{"formula": "CoCuAl2", "sg": "P4/mmm", "xc": "OFR2", "mean atomic volume [Å³/atom]": 12.0}